Computed values

Calculations on Rb9BaCu2Sb4 (P1) (far pair) with DFT-LDA (remark: doubtful) yield a net spin moment of the cell of 0.000 μB.

Calculations on magnesium sesquicarbide (Pnnm) with HSE06 hybrid DFT yield a calculated band gap of 2.44 eV.

Calculations on the (100) surface of LiCaBi (Pnma) (11.5 Å film) with r2SCAN meta-GGA (remark: doubtful: the cell's symmetry or starting geometry may have kept it from a lower structure) yield an ionization energy of 3.50 eV.

Calculations on a neutral Ir vacancy (next to 12 Ir) in NbIr7 (Fm-3m) (32-atom cell, Ir-rich) with r²SCAN+SOC (remark: doubtful) yield a formation energy of 1.89 eV.

With HSE06+D3, we obtain for a sheet of ZrHf2S4Se2 (Cm) (2L) a cleavage energy of 0.25 J/m2.

With HSE03, we obtain for V_Mo⁰ (site 1 of 2) in hafnium niobium molybdenum nitride HfNbMo2N4 (P3m1) (simulation box of 32 atoms) a density of states within about 0.4 eV of the Fermi level of 0.338 states/eV per atom.

Calculations on the (110) facet of MgIrCoAl intermetallic (F-43m) (slab thickness = 4.2 Å) with r2SCAN meta-GGA yield a work function of 3.76 eV.

Calculations on V_Pd⁰ in palladium bismuth sulfide Pd3Bi2S2 (I213) (simulation box of 28 atoms) with HSE06 hybrid DFT yield a density of states within about 0.4 eV of the Fermi level of 0.233 states/eV per atom.

With HSE06 hybrid DFT, we obtain for a neutral Zn vacancy (site 1 of 6) in CdZn6Te7 (R3m) (42-atom cell) (remark: doubtful: the run may have ended in a false, metastable or unconverged electronic or spin state) a calculated widest gap near the Fermi level of 1.584 eV and a calculated gap between filled and empty levels of 0.000 eV.

Calculations on a sheet of molybdenum rhenium selenide MoReSe4 (Cm) (1L nanosheet) with r²SCAN+D3(BJ) yield a work function of 4.46 eV.

With HISS, we obtain for Ar_i⁰ in LaIr6Sn4 intermetallic (P-6m2) (simulation box of 33 atoms) a density of states within about 0.4 eV of the Fermi level of 0.338 states/eV per atom.

With r2SCAN meta-GGA, we obtain for IrRh8 intermetallic (I4/mmm) a volume of 13.8 Å³/atom.

Calculations on the (110) facet of La5Ag4Cu intermetallic (P4/mmm) (slab thickness = 7.8 Å) with DFT (PBEsol) yield a work function of 3.00 eV.

With DFT (PBEsol), we obtain for a (001) film of Cr2TeO6 (~9 Å thick, outermost O replaced by S) a net magnetic moment of 0.44 μB/atom.

Calculations on ordered Hf0.25Ti0.75In0.5Al0.5 (I4mm) with DFT-LDA yield a density of states within about 0.4 eV of the Fermi level of 0.800 states/eV per atom.

With DFT (PBEsol), we obtain for TaNb2Mo3 intermetallic (Cmmm) a density of states within about 0.2 eV of the Fermi level of 0.645 states/eV per atom, a shear modulus (Hill average) of 81.53 GPa, a Young's modulus (Hill average) of 219.3 GPa, a Poisson's ratio (Hill average) of 0.345, a longitudinal speed of sound in a polycrystal of 5.566 km/s and a transverse speed of sound in a polycrystal of 2.708 km/s.

With DFT (PBEsol), we obtain for a neutral Ar interstitial in Zr3SnTe8 (P63mc) (24-atom cell) a density of states within about 0.4 eV of the Fermi level of 0.441 states/eV per atom.

With r2SCAN meta-GGA, we obtain for the platinum aluminum silicide Pt5AlSi (P4/mmm) a density of states within about 0.4 eV of the Fermi level of 0.419 states/eV per atom.

Calculations on the (001) facet of Pt2Ag5 intermetallic (C2/m) (slab thickness = 12.4 Å) with r2SCAN meta-GGA yield a mean distance to the nearest neighbour of 2.794 Å, a distance between the film's outermost nuclei of 11.36 Å and a shortest distance between two atoms of 2.770 Å.

With optB86b-vdW, we obtain for V_Cs⁰ in cesium potassium selenide CsKSe5 (Cm) (28-atom supercell, referenced to the pure elements) (remark: doubtful: it includes the strain energy of another functional's geometry) a formation energy of 3.04 eV.

Calculations on Au_Mg in Mg6SiO8 (Fm-3m) (1 in every 12 substituted) with DFT (PBEsol) (remark: doubtful) yield a net spin moment of the cell of 0.500 μB and a largest spin moment on one atom of 0.250 μB.

With DFT-LDA, we obtain for the barium lead telluride BaPb4Te5 (Immm) (remark: doubtful: it includes the strain energy of another functional's geometry) a formation energy of -0.61 eV/atom.

Calculations on V_Se⁰ in silver selenide Ag5Se (P-62m) (simulation box of 36 atoms) with DFT (PBEsol) yield a density of states within about 0.4 eV of the Fermi level of 0.211 states/eV per atom.

Calculations on W_Rh⁰ (site 2 of 3) in WRh3 intermetallic (C2/m) (supercell of 32 atoms, under rhodium-rich conditions) with HSE06 hybrid DFT (remark: doubtful: it includes the strain energy of another functional's geometry) yield a formation energy of 2.33 eV.